Sr5Cr3O12F (space group P21) was studied in r2SCAN+U, where its E_form equals -2.80 eV per atom.
Within r2SCAN+U, Sr2MnNbO6 (space group C2/m) (remark: has imaginary modes) is found to have a most negative phonon frequency of -46 1/cm and a maximum phonon wavenumber of 825 1/cm.
In3MoO7 (space group P21) was studied in r2SCAN+U and HSE06 (remark: signs depend on the cell's orientation), where its piezoelectric strain coefficient d14 equals -0.5 pC/N, its piezoelectric strain coefficient d16 equals 8.1 pC/N, its piezoelectric strain coefficient d21 equals -11.4 pC/N, its piezoelectric strain coefficient d22 equals 13.0 pC/N, its piezoelectric strain coefficient d23 equals 9.6 pC/N and its piezoelectric strain coefficient d25 equals -3.7 pC/N.
Within HSE06 + SOC, electrons in LaPS (space group Pnma) is found to have a (S²σ/τ)_max at room temperature of 2.4 ×10¹⁰ W/(m K² s), a (S²σ/τ)_max at T = 600 K of 8.4 ×10¹⁰ W/(m K² s) and a (S²σ/τ)_max at T = 900 K of 18 ×10¹⁰ W/(m K² s).
Electrons in TlSb4F13 (space group I-4) was studied in r2SCAN + SOC, where its max. power factor/τ (Seebeck magnitude ≥ 100 μV/K, T = 300 K) equals 6.1 ×10¹⁰ W/(m K² s).
YIn(PO4)2 (space group I-4m2) was studied in r²SCAN, where its root-mean-square displacement of Y along one axis at 298 K equals 0.061 Å, its root-mean-square displacement of In along one axis at 298 K equals 0.068 Å, its root-mean-square displacement of P along one axis at 298 K equals 0.062 Å and its root-mean-square displacement of O along one axis at 298 K equals 0.085 Å.
P-type transport in Zn3InAlO6 (space group R3m) was studied in r2SCAN + SOC, where its (S²σ/τ)_max at room temperature equals 7.4 ×10¹⁰ W/(m K² s), its (S²σ/τ)_max at T = 600 K equals 14 ×10¹⁰ W/(m K² s) and its (S²σ/τ)_max at T = 900 K equals 22 ×10¹⁰ W/(m K² s).
Tl2SeO4 (space group Pnma) was studied in r²SCAN, where its mean phonon frequency ⟨ω⟩ for Tl atoms equals 43 1/cm, its mean phonon frequency ⟨ω⟩ for Se atoms equals 315 1/cm and its mean phonon frequency ⟨ω⟩ for O atoms equals 385 1/cm.
SrCuSn2 (space group Cmcm) was studied in r²SCAN, where its root-mean-square displacement of Sr along one axis at 0 K equals 0.046 Å, its root-mean-square displacement of Cu along one axis at 0 K equals 0.050 Å and its root-mean-square displacement of Sn along one axis at 0 K equals 0.041 Å.
Ag5Mg3F12 (space group P-62m) was studied in r²SCAN, where its root-mean-square displacement of Ag along one axis at 298 K equals 0.149 Å, its root-mean-square displacement of Mg along one axis at 298 K equals 0.102 Å and its root-mean-square displacement of F along one axis at 298 K equals 0.123 Å.
Within r²SCAN, Ta2V3Si (space group P63/mmc) is found to have a pressure shift rate of the highest-frequency vibrational mode of 3.4 cm-1/GPa, a mode Grüneisen parameter of the highest-frequency phonon of 1.59, a smallest Gruneisen parameter of phonon modes at 50 cm-1 and above of 0.94 and a B_0 of 203 GPa.
Within r²SCAN, Ca2YAgS4 (space group P2/m) is found to have a static ε_r of 19.0.
Within r²SCAN, La2NHTe (space group I-4m2) (T/K = 300) is found to have a median speed of heat-carrying phonons along the highest-κ direction of 1.5 km s⁻¹ and a median heat-carrier lifetime in the most thermally conductive direction of 11 ps.
P-type transport in MgS2O6F2 (space group P-3) was studied in r2SCAN + SOC (remark: The holes are so heavy that they may hop rather than move in bands, which the calculation assumes), where its S at carrier concentration 1e+18 cm⁻³ and T = 300 K equals 890 μV/K, its S at carrier concentration 1e+19 cm⁻³ and T = 300 K equals 692 μV/K, its S at carrier concentration 1e+20 cm⁻³ and T = 300 K equals 493 μV/K and its S at carrier concentration 1e+21 cm⁻³ and T = 300 K equals 294 μV/K.
Within r2SCAN + SOC, electrons in SrGaAs (space group Pnma) (remark: The undoped crystal's own electrons and holes change the coefficient by 10 μV/K or more up to 10²⁰ per cm³ at 300 K, up to 10²⁰ at 600 K and up to 10²⁰ at 900 K, and the second set's often at heavier doping and lower temperature too. Those values, of which some even have their sign reversed, hang on the overlap, and on giving electrons and holes the same relaxation time. r2SCAN can close a real gap. HSE06 gives these bands no gap) is found to have a (S²σ/τ)_max at room temperature of 11 ×10¹⁰ W/(m K² s), a (S²σ/τ)_max at T = 600 K of 32 ×10¹⁰ W/(m K² s) and a (S²σ/τ)_max at T = 900 K of 52 ×10¹⁰ W/(m K² s).
Ca2PtRhO6 (space group C2/m) was studied in r²SCAN, where its net magnetization equals 0.00 μB/atom.